First-principles data

[DFT-PBEsol] Ag1 Se3 Sr1 Y1 (No. 11): mean electron effective mass = 0.41 electron masses